First-principles data

optB88-vdW run on In2Bi3AgAu2 (C222) finished: density of states within about 0.2 eV of the Fermi level = 0.388 states/eV per atom
HSE12s run on ZrSc4Ag (P4/mmm), constrained to the MgSc4Zr lattice finished: density of states within about 0.2 eV of the Fermi level = 0.968 states/eV per atom
r2SCAN run on BaMnRhP2 (I-4m2) finished: density of states within about 0.2 eV of the Fermi level = 0.508 states/eV per atom
HSE06 run on ordered AlP0.5As0.5 (R-3m), +2.4% (0001) biaxial strain, out-of-plane dimension fixed finished: density of states within about 0.2 eV of the Fermi level = 0.262 states/eV per atom, energy relative to the unstrained cell = 14.21 meV/atom, mean in-plane stress, positive in tension = 5.200 GPa
PBEsol run on InLi2Ca (Fm-3m) finished: density of states within about 0.2 eV of the Fermi level = 0.666 states/eV per atom, mean Fermi velocity = 4.011 10⁵ m/s, Drude plasma energy (mean over directions) = 4.067 eV, resistivity times mean free path, ρλ (mean over directions) = 14.15 10⁻¹⁶ Ω m²
r2SCAN run on AgZn (R-3m) finished: density of states within about 0.2 eV of the Fermi level = 0.266 states/eV per atom, mean Fermi velocity = 12.71 10⁵ m/s, Drude plasma energy (mean over directions) = 9.087 eV, Drude plasma energy (in the basal plane) = 8.871 eV, Drude plasma energy (along c) = 9.505 eV, resistivity times mean free path, ρλ (mean over directions) = 8.509 10⁻¹⁶ Ω m²
WC run on L21 GaNi2Hf finished: density of states within about 0.2 eV of the Fermi level = 0.703 states/eV per atom, mean Fermi velocity = 3.619 10⁵ m/s
HSE06 run on SnZnAgRu (F-43m), constrained to the RuRhZnSn lattice finished: density of states within about 0.2 eV of the Fermi level = 0.417 states/eV per atom, mean Fermi velocity = 7.549 10⁵ m/s